1. rhombohedral Tl2O (thallous oxide) (R-3m, No. 166), neutral vacant Tl site (Va_Tl) (site 2 of 2), O-rich limit, 24-atom supercell: HSE06 (remark: doubtful: it includes the strain energy of another functional's geometry) formation enthalpy 0.51 eV
2. rhombohedral strontium mercury oxide (SrHgO2) (R-3m, No. 166), neutral vacant Hg site (Va_Hg), supercell size: 28 atoms, reference: pure elements: PBEsol formation enthalpy 4.05 eV
3. monoclinic AgLaGeTe3 (P21/m, No. 11), neutral Ge-on-Te antisite (Ge_Te) (next to 1 Ag, 2 Ge and 3 La), supercell size: 24 atoms, reference: pure elements: r2SCAN formation enthalpy 2.50 eV
4. Y4Rh3Pd (P4/mmm), neutral Rh vacancy (site 1 of 3), 32-atom cell, from the pure elements: rev-vdW-DF2 (remark: doubtful: it includes the strain energy of another functional's geometry) formation enthalpy 1.60 eV
5. tetragonal lanthanum titanium aluminum germanide (LaTiAlGe2) (I-4m2, No. 119), neutral Ti-on-Al antisite (Ti_Al), supercell size: 25 atoms, reference: pure elements: r2SCAN formation enthalpy -0.48 eV
6. trigonal niobium manganese oxide (Nb6Mn3O11) (P-3m1, No. 164), neutral vacant Nb site (Va_Nb), supercell size: 40 atoms, reference: pure elements: PBEsol (remark: not the ground state) formation enthalpy 3.14 eV
7. tetragonal Zr2Pt9Sn intermetallic (P4/mmm, No. 123), neutral Sn-on-Pt antisite (Sn_Pt) (site 2 of 4), supercell size: 24 atoms, reference: pure elements: HSE06 (remark: doubtful: it includes the strain energy of another functional's geometry) formation enthalpy 2.76 eV
8. monoclinic titanium nickel silicide (TiNi3Si4) (Pm, No. 6), neutral vacant Si site (Va_Si) (site 2 of 4), supercell size: 32 atoms, reference: pure elements: PBEsol formation enthalpy 1.01 eV
9. niobium tin sulfide (NbSn2S6), neutral vacant S site (Va_S) (next to 1 Nb and 2 Sn) in a sheet, supercell size: 27 atoms, reference: pure elements: MACE-MPA-0 (machine-learned potential) formation enthalpy 1.29 eV
10. orthorhombic SnPb4Se2Te3 (Imm2, No. 44), neutral vacant Se site (Va_Se) (site 1 of 2), supercell size: 30 atoms, reference: pure elements: WC (remark: doubtful: it includes the strain energy of another functional's geometry) formation enthalpy 2.58 eV
11. monoclinic cesium barium iodide (Cs2BaI4) (C2/m, No. 12), neutral vacant Cs site (Va_Cs), supercell size: 28 atoms, reference: pure elements: LDA (remark: doubtful: it includes the strain energy of another functional's geometry) formation enthalpy 4.26 eV
12. monoclinic SnHf2Se5Te (Cm, No. 8), neutral Sn-on-Hf antisite (Sn_Hf) (next to 5 Se and 1 Te), supercell size: 27 atoms, reference: pure elements: r2SCAN+rVV10 (remark: doubtful: it includes the strain energy of another functional's geometry) formation enthalpy 3.41 eV
13. Ca2NiSn2 (C2/m), neutral Ni vacancy, 30-atom cell, from the pure elements: BLYP (remark: doubtful: it includes the strain energy of another functional's geometry) formation enthalpy 0.74 eV
14. orthorhombic vanadium ruthenium germanide (V12RuGe3) (Pmmm, No. 47), neutral vanadium-on-Ge antisite (site 1 of 2), supercell size: 32 atoms, reference: pure elements: r2SCAN formation enthalpy 1.38 eV
15. Ag3VS3Se (R3m), neutral V interstitial, 32-atom cell, from the pure elements: SevenNet-0 (machine-learned potential) formation enthalpy 0.51 eV
16. tetragonal ScHf4In5 intermetallic (P4/mmm, No. 123), neutral vacant Sc site (Va_Sc), supercell size: 40 atoms, reference: pure elements: PBEsol formation enthalpy 1.27 eV